{"compound": "Al4PAs3", "space_group": "P-4m2", "method": "PET-MAD-S 1.6 (machine-learned potential)", "G_H [GPa]": 41.57, "polycrystalline Young's modulus (Hill) [GPa]": 104.2, "C11 [GPa]": 134.1, "C12 [GPa]": 25.16, "C13 [GPa]": 51.84, "C33 [GPa]": 107.3}
{"compound": "Mn₂NiPdSb₂ (manganese nickel palladium antimonide)", "space_group": "No. 160", "method": "PET-OMat-S (machine-learned potential)", "atomic volume [A^3/atom]": 18.7}
{"compound": "SnGeSi₂O₈", "space_group": "No. 1", "system": "biaxial ε_∥ = -1.5%, (001) plane", "method": "DFT-PBE", "atomic volume [A^3/atom]": 16.9}
{"compound": "IrMn intermetallic", "space_group": "No. 123", "system": "uniaxial ε_[110] = +3%, ε_⊥ = 0", "method": "LAK", "remark": "doubtful", "magnetic moment per atom [μB/atom]": 1.58}
{"compound": "VSnSe₄ (vanadium tin selenide)", "system": "2D sheet", "method": "DFT-PBEsol", "magnetic moment per atom [μB/atom]": 0.07}
{"compound": "MgIn₂HfO₆ (magnesium indium hafnium oxide)", "space_group": "No. 164", "system": "+1.5% uniaxial deformation along [11-20]", "method": "DFT-r2SCAN", "electron band mass [m_e]": 0.33}
{"compound": "BaAl₄ intermetallic", "space_group": "No. 139", "method": "DFT-PBEsol", "a-axis lattice constant [angstrom]": 4.527, "unit-cell edge length c [angstrom]": 11.24, "density [g cm⁻³]": 3.534, "average nearest-neighbor distance [angstrom]": 2.840, "shortest Al–X distance (X in the first shell) [angstrom]": 2.663, "first-shell Al bond distance (max.) [angstrom]": 2.704, "expt.": "a = 4.54, c = 11.16 Å (body-centred tetragonal), density = 3.54 g/cm³ (X-ray density)"}
{"compound": "K₂TiMoO₆ (potassium titanium molybdenum oxide)", "space_group": "No. 123", "system": "at p = 10 GPa", "method": "DFT-r2SCAN", "density of states within about 0.2 eV of the Fermi energy [states/eV per atom]": 0.090}
{"compound": "GeBi₂Te₄", "system": "2D sheet, both in-plane lattice constants changed by +3%", "method": "PET-OMat-S (machine-learned potential)", "remark": "without LO-TO splitting", "highest-frequency Γ mode without LO–TO splitting [1/cm]": 136}
{"compound": "NbZrC₂ (niobium zirconium carbide)", "space_group": "No. 166", "method": "DFT-PBE", "density of states within about 0.2 eV of the Fermi energy [states/eV per atom]": 0.322, "mean Fermi velocity ⟨v_F⟩ [10⁵ m/s]": 6.244, "orientationally averaged unscreened plasma frequency [eV]": 5.482, "unscreened plasma energy in the basal plane [eV]": 5.333, "Drude plasma energy ħω_p along the c axis [eV]": 5.768, "product of resistivity and electron mean free path, averaged over directions [10⁻¹⁶ Ω m²]": 11.01}
{"compound": "Mg₂ZnO₃ (magnesium zinc oxide)", "space_group": "No. 164", "system": "biaxial ε_∥ = -1.2%, (0001) plane", "method": "DFT (LDA)", "remark": "without LO-TO splitting", "highest-frequency Γ mode without LO–TO splitting [1/cm]": 648}
{"compound": "dhcp Mg", "system": "starting from the P63/mmc structure", "method": "DFT-PBE", "C44 [GPa]": 19.10, "Poisson's ratio from the Hill-averaged bulk and shear moduli": 0.265, "speed of sound (longitudinal, polycrystalline) [km/s]": 5.969, "speed of sound (shear waves, polycrystal) [km/s]": 3.375, "Debye temperature from elastic constants [K]": 393.6, "expt.": "Mg (A3, P63/mmc): Poisson's ratio = 0.291 (298 K); Mg (phase not stated): longitudinal speed of sound = 5.77 km/s (polycrystal, drawn and annealed), transverse speed of sound = 3.05 km/s (polycrystal, drawn and annealed), Debye temperature = 322 K (140 K, calorimetric, fitted to entropy at T)"}